Calculated properties

crystal & system & functional & remark & result \\
\hline
clean Rh(111) & Cl atom (bonded to W, and to 2 Rh of the surface; one of 2 alike) of intact adsorbed WCl6, coverage 1.01 per nm² & r2SCAN ΔSCF on r2SCAN+rVV10 geometries & not checked against measurements; at best metastable, as a reacted form is lower & ΔBE(Cl 2p3/2) vs. Cl bonded to W in WCl$_6$(g) (adsorbate-free surface work function Φ added) -1.54 eV; Cl 2p3/2 BE shift, initial-state part (adsorbate-free surface WF added, reference: Cl bonded to W in gas-phase WCl$_6$) 0.99 eV; electronic relaxation part of the work-function-corrected chlorine 2p3/2 XPS shift vs. Cl attached to W in WCl$_6$ vapour (Φ of the adsorbate-free surface added) -2.53 eV \\
bare (010) surface of NiSi (space group Pnma, b < a and b < c) & Cl atom (bonded to Ta, and to Ni of the surface; Cl-Ta 2.39 Å, Cl-surface Ni 2.26 Å) of intact adsorbed TaCl5, coverage 0.89 per nm² & PBEsol ΔSCF on r2SCAN+rVV10 geometries & not checked against measurements; the thin slab distorts; the surface is metastable, as it has a lower form; at best metastable, as a reacted form is lower & ΔE$_B$(Cl 2p3/2) + Φ(adsorbate-free surface), relative to the average over 5 Cl bonded to Ta in gaseous TaCl$_5$ -2.07 eV \\
pristine InP (110) facet & Cl atom (bonded to In of the surface) of reacted SiH2Cl2 (split into ClH2Si (on P) and Cl (on In)), coverage 0.68 per nm² & HSE06 ΔSCF on r2SCAN+rVV10 geometries & not checked against measurements; other products may be lower & Cl 2p3/2 binding energy minus that of Cl bonded to Si in gaseous SiH$_2$Cl$_2$ -3.91 eV \\
clean W(110) & Cl atom (bonded to 3 W of the surface) of reacted TaCl5 (split into Cl4Ta (on W) and Cl (on W)), coverage 0.88 per nm² & r2SCAN ΔSCF on r2SCAN+rVV10 geometries & not checked against measurements; other products may be lower & ΔE$_B$(Cl 2p3/2) + Φ(adsorbate-free surface), relative to the average over 5 Cl bonded to Ta in gaseous TaCl$_5$ -1.53 eV; initial-state part of the Cl 2p3/2 shift (relative to Cl bonded to Ta in gaseous TaCl5, a mean over 5 such atoms, after adding the adsorbate-free surface's work function) 1.11 eV; final-state (screening) part of the Cl 2p3/2 shift (relative to Cl bonded to Ta in gaseous TaCl5, a mean over 5 such atoms, after adding the adsorbate-free surface's work function) -2.64 eV \\